r²SCAN on HSE06 geometries predicts that Ta_Hf–La_Zr in ordered Hf0.5Zr0.5O2 (Pc) (polar orthorhombic phase, Hf and Zr in alternate (001) planes, charge +1, spin 1/2, about C1 symmetry, nucleus: O with 1 O at 2.07 Å, 1 Hf at 2.08 Å, 1 Zr at 2.12 Å and 1 La at 2.32 Å, with the most spin) (remark: a lower, rearranged state exists; in a test radical the isotropic part was over 25% off the all-electron value) has an isotropic ¹⁷O hyperfine coupling a of -83.2 MHz and an axial ¹⁷O hyperfine coupling b (A∥ = a + 2b) of -81.1 MHz.